First-principles data

Crystal; Space group; Case; Functional; Result
TiGaAl2; P4/mmm; (111) surface; r2SCAN meta-GGA; E_surf 0.87 J m⁻²
Ba5OS4; R-3m, No. 166; -; HSE06 hybrid DFT; "calculated direct band gap 3.21 eV; calculated density 4.57 g/cm^3; energy relative to competing phases 58 meV atom⁻¹"
Ga2MgSiN4; Pmn21, No. 31; -; r2SCAN meta-GGA; atomic volume 11.0 A^3/atom
ZnBe2Se3; Imm2; bands: hse06, direction: fastest, kelvin: 300, field: 100, length: 50; ensemble Monte Carlo (on r2SCAN's valleys corrected by HSE06); μe along the field (Monte Carlo) 310 cm² V⁻¹ s⁻¹
CaSO3; Pnma, No. 62; -; HSE06 hybrid DFT; calculated band-gap energy 5.96 eV
ZrMgO3; R-3, No. 148; temperature: 300, mass of: Zr, mass: 118.7; Boltzmann equation in the hybrid HSE06, with Zr's mass set to 118.7; "average κL at room temperature (HSE06 BTE, one element's mass modified) 7.97 W/m·K; κL along the highest-κL direction with one element's mass modified (BTE, HSE06, 300 K) 8.00 W/m·K; lowest directional κL at room temperature from the HSE06 phonon Boltzmann transport equation with one element's mass modified 7.93 W/m·K; κL,max/κL,min at room temperature (HSE06 phonon BTE, mass of one element altered) 1.01; average isotopically pure lattice thermal conductivity at room temperature (BTE, HSE06, atomic mass of one element changed) 8.10 W/m·K; average fractional linewidth Γ/ω at room temperature from the HSE06 phonon BTE with a fictitious mass for one atomic species 2.01 %"
CoFe4Nd; P-6m2, No. 187; (21-30) face; r2SCAN meta-GGA; E_surf 1.88 J m⁻²
ordered inverse spinel SnZn2O4; P4122, No. 91; -; r2SCAN with the gap of HSE06, with independent particles; "maximum principal long-wavelength index of refraction 1.93; single-oscillator energy E0 9.3 eV"
Mg2BaSb2; P-3m1, No. 164; -; perturbation theory (r2SCAN); ion-clamped dielectric constant passed to AMSET 8.8
CuSrLi; Pnma, No. 62; (102) face; r2SCAN meta-GGA; workfunction 2.69 eV
scheelite-type KTcO4; I41/a; -; r2SCAN meta-GGA; "calculated density 3.31 g/cm^3; energy relative to competing phases -157 meV atom⁻¹; atomization energy per atom 4.93 eV per atom"
PtSr4O6; R-3c, No. 167; -; HSE06 hybrid DFT; calculated direct band gap 3.97 eV